monolayer of AlInTe3 adopting the α-In2Se3 structure, layer sequence Te–In–Te–Al–Te from top to bottom, relaxation started from the polar configuration with the tetrahedral metal site below the octahedral one by PBEsol (remark: not checked against measurements; another form is lower than the polar one) => VB edge position relative to E_vac on the upper side -5.342 eV, E_CBM w.r.t. the vacuum above the top surface -4.757 eV
dissociation of adsorbed MoO2Br2 into MoO2Br* and Br* on Si-terminated MoSi2(112) (tetragonal phase) bearing 6.5 CH3 per nm², slab area 1.24 × 10⁻¹⁴ cm² per cell by r2SCAN+rVV10//rev-vdW-DF2 (remark: the same calculation in rev-vdW-DF2 missed its lab check on clean surfaces' barriers; the layer has a lower arrangement that the search missed; the saddle has no imaginary mode on a rigid slab; the surface itself rearranges; the layer rearranges into a higher form than its reference, and a lower one may exist; may include a further rebuilding of the surface) => transition-state energy referenced to the vapour-phase reactant -1.39 eV, ΔΔE_TS (covered − clean, each vs. gas phase) 2.02 eV
O interstitial defect near the Al2SiO5–GaN(0001) interface, 0.0 Å into the amorphous Al2SiO5 from interface 2, the N face, (000-1), of GaN against Al2SiO5, bonded to 1 Al + 3 Ga at charge +2, bonded to 1 Ga + 2 Si at charge -2 by TASK (remark: one site in one model; includes a wider rearrangement of the stack; the defect moves or rebonds away from this site; its depth differs with its charge; the same calculation in HSE06 missed its lab check) => effective correlation energy U_eff at charge state +1 -2.84 eV
silicon vacancy close to the interface between a SiO2 overlayer and 4H-SiC(11-20), site bonded to 3 C + 1 O, 4H-SiC region, 0.7 Å from interface 1 by HSE06 (remark: one site in one model; not converged with the cell's size; this method missed its lab check) => effective correlation energy U_eff at charge state -3 1.19 eV